Calculated properties

* the reaction CH3CH(CH3)OH* → CH3CH(CH3)O* + H* on Ru(0001) precovered with 2.5 acac per nm², 1.59 nm² cell, acac: acetylacetonate: harmonic transition-state theory on r2SCAN+rVV10//rev-vdW-DF2 (remark: the same calculation in rev-vdW-DF2 missed its lab check on clean surfaces' barriers; the barrier may be too high, as the path starts above the reactants' lowest state; any barrier to entering the layer is left out; may be too fast, as any rise to the separated fragments isn't counted) log10 of the unblocked reaction probability per gas-surface encounter at 300 °C (no blocking by the layer) -2.4